crystal  symmetry  system  theory  result
tetragonal ordered Hf0.5Zr0.5O2  P-4m2  +2% uniaxial strain along [001]  PBEsol  directional harmonic mean hole mass ⟨1/mh*⟩⁻¹ 1.231 m_e; E(ε) − E(0) 3.681 meV atom⁻¹; uniaxial stress (tension positive) 5.207 GPa
CdMnS2  Cm  -  AM05  largest atomic spin magnetic moment 4.197 μB